Simulation summary

[r²SCAN+rVV10] amorphous InGaZnO4 with 6.9 OH/nm², band of the Ga-O stretch of OH bonded to Ga (one mode per cell) at the reacting site after the step O-SiH2(NEt2)* + H2O → O-SiH2(OH)* + HNEt2 (earlier: SiH2(NEt2)2 binds at O-H and loses NEt2 as HNEt2), 1.2 nm² cell (remark: not checked against measurements; one small patch, and a learned potential made the glass; the product may have lower forms): infrared intensity (per cell, field normal to the surface) = 12 km/mol
[harmonic transition-state theory on optB88-vdW//rev-vdW-DF2] the reaction Ni(cyclo[C(CHCH3)CHCHCHCH])* → Ni* + cyclo[C(CHCH3)CHCHCHCH]* on Al-terminated NiAl(100) (remark: the same calculation in rev-vdW-DF2 missed its lab check on barriers; the saddle is mainly another motion than the bond's breaking): log10 of the forward rate constant in s⁻¹ (200 °C) = 6.6, log10 of the forward rate constant in s⁻¹ (300 °C) = 7.7, log10 of the forward rate constant in s⁻¹ (400 °C) = 8.4, log10 of the backward rate constant in s⁻¹ (300 °C, per site at unit coverages) = 6.5
[PBE0-D3(BJ)//ωB97X-D3(BJ)] gas-phase Ta(CH3O)2(CH3)3 + Al(CH3)3 ligand-exchange product complex before dissociation into Ta(CH3O)(CH3)4 and Al(CH3O)(CH3)2, singlet (remark: not checked against measurements): enthalpy at 298 K relative to the separated reactants = -92.2 kJ/mol
[r²SCAN-D4/SMD//B3LYP-D4] Si-C bond-breaking step in wet etching of low-k OSG (modeled by the Si(CH3)(OH)2-CH3 cluster) by aqueous F⁻, 3 further explicit waters, etchant at 1 mol/L, an alternative to the lowest path found, dissociative path (remark: this method missed its lab check; rough, as a constrained structure stands in for a saddle): Gibbs energy barrier at 25 °C (largest rise from the reactants or any minimum reached first) = 180.4 kJ/mol
[DD-r²SCAN] HfSiO4 (space group I41/amd), N replacing O paired with a missing O atom, in its lowest form at each charge (remark: not checked against measurements): lowest principal value of the elastic dipole (positive if it expands the crystal) (charge -1, Fermi level at the valence band top) = -3.7 eV, middle principal value of the elastic dipole (positive if it expands the crystal) (charge -1, Fermi level at the valence band top) = 0.2 eV, highest principal value of the elastic dipole (positive if it expands the crystal) (charge -1, Fermi level at the valence band top) = 0.5 eV
[rev-vdW-DF2] α-cristobalite SiO2(101) surface with 4.9 single silanol groups per nm², band of the O-C stretch of CH3 bonded to O (mixed with the Si-O stretch of O bonded to C and Si; 3 modes per cell) at the reacting site after the step O-H* + Si(nPr)(OMe)3 → O-Si(OMe)3* + C3H8, 1.6 nm² cell (remark: the product may have lower forms): mean length of the stretching bonds = 1.443 Å
[LC-ωPBE-D3(BJ)/SMD//B3LYP-D4] the aqueous cleavage of the Si-Ge bond of Si(GeH3)(OH)2-GeH3 (a cluster model of SiGe) by F⁻, 1 further explicit water, etchant at 1 mol/L, associative path (remark: this method missed its lab check; the change with temperature is unreliable; with so few waters the barrier may be far off; ωB97M-V's barriers for Ge and SiGe are far above those from measured etch rates): log10 of the Eyring rate per bond in s⁻¹ (80 °C, 1 mol/L of etchant) = 9.4
[RPBE//r²SCAN+rVV10] GaF3(01-12) surface at a six-coordinate site, reaction Ga* + 3 F* + 2 SiBr4(g) → Ga vacancy + GaFBr2(g) + 2 SiFBr3(g) at a top Ga atom (originally bonded to 6 F), 2.01 nm² cell (remark: r2SCAN+rVV10 missed its lab check on which materials etch): overall reaction energy per atom removed = 0.09 eV
[LDA + Kubo-Greenwood on PBEsol geometries] Ni2Al3 (space group P-3m1), O atoms dispersed at random in the lattice interstices, 3.0 per 100 lattice sites, begun near sites of Ni, with those atoms pushed between the sites instead, atoms at rest, averaged over directions (remark: not checked against measurements; not fully relaxed): residual resistivity = 66.6 μΩ cm, residual resistivity per defect concentration = 22 μΩ cm per % of sites
[r²SCAN+rVV10] zinc-blende ZnS(110), with one H2S for each top Zn, a third of them split into SH and H, loss peak (mostly the S-H stretch of weakly hydrogen-bonded SH2 bonded to Zn; the lower in wavenumber of 2 such) in the infrared difference spectrum (after less before, reacting groups only, field normal to the surface, 20 cm-1 line width) of the step S-H* + SiMe3(NMe2) → S-SiMe3* + HNMe2, 1.2 nm² cell (remark: not checked against measurements; the product may have lower forms): infrared intensity lost (per cell, as that of one line of the same height) = 21 km/mol
[r2SCAN] AlN (wurtzite), Mg content 16.7% and Zr content 16.7% of cation sites, (0001) film at +2% biaxial strain, one quasi-random Al32Mg8Zr8N48 cell, uniform polarization reversal through the layered hexagonal structure (remark: the same calculation in r2SCAN+rVV10 missed its lab check; real films switch at far lower fields): intrinsic coercive field from the path's steepest slope (forward) = 16.6 MV/cm, intrinsic coercive field from the path's steepest slope (backward) = 15.9 MV/cm
[r2SCAN] cubic ZnS (F-43m) with In on 3.12% of the Zn sites (8.0×10²⁰ cm⁻³), periodic array of neutral dopants, at the undoped r2SCAN lattice, no spin-orbit coupling (remark: not checked against measurements; its carriers are neither clearly free nor bound): calculated mean energy of the majority-spin In s level in the gap (above the valence band edge) = 2.57 eV, calculated bottom of the majority-spin In s level in the gap (above the valence band edge) = 2.34 eV, calculated top of the majority-spin In s level in the gap (above the valence band edge) = 2.63 eV, filling of the majority-spin In s level in the gap = 97 %, share on In of the majority-spin In s level in the gap = 44 %
[r2SCAN] zinc-blende GaP, Pd replacing Ga, net spin 2 μB at charge +1 and 3 μB at charge 0 (remark: the spin is unsure; such values missed their lab check): relaxation energy (charge +1, from the geometry of charge 0) = 0.07 eV, Huang Rhys factor (charge +1, from the geometry of charge 0) = 3.3, effective phonon energy (charge +1, along the +1/0 configuration coordinate) = 16 meV, relaxation energy (charge 0, from the geometry of charge +1) = 0.08 eV, Huang Rhys factor (charge 0, from the geometry of charge +1) = 3.6, effective phonon energy (charge 0, along the +1/0 configuration coordinate) = 18 meV
[HSE06] Y/Mo co-substituted Pca2₁ HfO2 (Y on 12.5% of cation sites, Mo on 6.25% of cation sites), stress-free, one quasi-random Hf26Y4Mo2O64 cell (remark: not checked against measurements): lattice constant a = 5.300 Å, lattice constant b = 5.070 Å, lattice constant c = 5.093 Å
[HISS] zinc-blende AlAs (space group F-43m), Ti on Al's site, net spin 0 μB at charge +1 and 1 μB at charge 0 (remark: such values missed their lab check): emission width at 0 K (electron capture at charge +1) = 0.19 eV, emission width at 0 K (hole capture at charge 0) = 0.18 eV
[HSE06] Ge4SeS3 (space group P-1), Nb on Ge's site, an ordered alloy, on the 2i site with 3 S neighbours at a mean 2.44 Å, with the pure elements as reservoirs (remark: a hybrid suits this metal reservoir poorly; not checked against measurements): formation energy with Fermi level at valence band top (charge -2) = 2.52 eV
[r²SCAN+rVV10] shorted capacitor with a tetragonal BaTiO3 (001) ferroelectric layer (P4mm) on SrRuO3(001) with SrO termination and under Au(001), 17 cation planes thick, ending in TiO2, cubic perovskite SrRuO3 and fcc Au strained to fit the film, abrupt single-domain model, polarized away from the top interface, reached by spontaneous reversal from the opposite polarity, planes counted from the interface that the polarization points away from (remark: not checked against measurements): mean cation Bader charge in cation plane 7 = 2.30 e, mean cation Bader charge in cation plane 8 = 1.56 e, mean cation Bader charge in cation plane 9 = 2.30 e, mean cation Bader charge in cation plane 10 = 1.56 e, mean cation Bader charge in cation plane 11 = 2.30 e, mean cation Bader charge in cation plane 12 = 1.56 e
[HSE06] monoclinic ZrO2 (space group P21/c), Nb on Zr's site next to a vacancy of O, in its lowest form at each charge (remark: the supercell may bias an open shell's anisotropy; not checked against measurements): lowest principal value of the elastic dipole (positive if it expands the crystal) (charge 0) = -6.1 eV, middle principal value of the elastic dipole (positive if it expands the crystal) (charge 0) = -3.7 eV, highest principal value of the elastic dipole (positive if it expands the crystal) (charge 0) = -2.9 eV
[r2SCAN] amorphous Ga-Zn oxide (Ga:Zn = 1:2), Ga atom (bonded to 4 O; 3.21 Å from the defect) at an O vacancy (charge +2; the missing O was bonded to 1 Ga and 2 Zn; nearest metals Zn at 2.0 Å, Ga at 2.0 Å, Zn at 2.2 Å, Ga at 3.2 Å and Zn at 3.2 Å) (remark: such values missed their lab check; a learned potential made the glass; includes a lasting rearrangement of the glass): quadrupole coupling C_Q of ⁷¹Ga = 16.2 MHz, field-gradient asymmetry η = 0.34
[r2SCAN] RhAl (space group Pm-3m), vacancy-assisted vanadium migration, on Rh's site, paired with a vacancy of Rh: Bader charge of V (at the transition state) = 0.28 e, magnetic moment of V (at the transition state) = 2.18 μB, relaxation volume (at the transition state) = 4.9 Å³, shortest V-Al distance (at the transition state) = 2.50 Å, shortest V-Rh distance (at the transition state) = 2.92 Å
[r²SCAN ΔSCF on r²SCAN+rVV10 geometries] amorphous Ta2O5 with 4.7 OH groups/nm², O atom (in C4H13N2OTi; bonded to H and Ti; donating an H bond to O) of the adsorbed product of the step O-Ti(NMe2)3* + H2O → O-Ti(NMe2)2(OH)* + HNMe2 (earlier: Ti(NMe2)4 binds at O-H and loses NMe2 as HNMe2), coverage 0.79 per nm² (remark: its lab check passed, but had no case like this; one small patch, and a learned potential made the glass; the surface is metastable, as it has a lower form; the product may have lower forms): core-level O 1s binding energy (from the vacuum level of the adsorbate-free surface, calibrated to one measured line) = 535.69 eV, core-level O 1s binding-energy shift (relative to the substrate's own line) = 0.46 eV, initial-state part of the O 1s shift (relative to the substrate's own line) = -0.21 eV, final-state (screening) part of the O 1s shift (relative to the substrate's own line) = 0.67 eV
[r2SCAN] amorphous gallium-zinc oxide (1:5 Ga:Zn), Zn atom (bonded to 4 O; 2.74 Å from the defect) at an O vacancy with one H 2.4 Å away (charge -1; as H on metal; the missing O was bonded to 4 Zn; the metals nearest to the vacant site are Zn at 1.6 Å, Zn at 1.6 Å, Zn at 1.8 Å, Zn at 2.3 Å and Zn at 3.2 Å) (remark: not checked against measurements; a learned potential made the glass; the structure isn't a minimum in HSE06; it may ionize in a larger cell; metals trap two of the electrons, and in HSE06 such forms are almost never as stable as charge +1; without the cell's charged background, about 0.2 eV higher per unit of positive charge; with the core hole its sign may differ): initial-state Zn 1s binding-energy shift (relative to its element's mean in the defect-free film) = 0.15 eV, initial-state Zn 1s binding-energy shift (relative to the same atom without the defect) = -0.03 eV
[DD-PBE0 on HSE06 geometries] wurtzite AlN, Li replacing Al, charge -1, spin 1/2, about C3v symmetry, nucleus: Li with 4 N at 1.95 to 2.37 Å, part of the defect, 2.37 Å from the atom with the most spin: isotropic ⁷Li hyperfine coupling a = -7.21 MHz, axial ⁷Li hyperfine coupling b (A∥ = a + 2b) = 2.52 MHz, quadrupole coupling eQVzz/h of ⁷Li = -0.41 MHz, net spin on the atom (in its Voronoi cell) = 0.018 electrons
[ωB97M-V//ωB97X-D3(BJ)] gaseous MoO2(NH2)(iPr-amd), name: amido(N,N'-diisopropylacetamidinato)dioxomolybdenum: change in the cation's energy on relaxing from the neutral's geometry = -0.30 eV, change in the anion's energy on relaxing from the neutral's geometry = -0.97 eV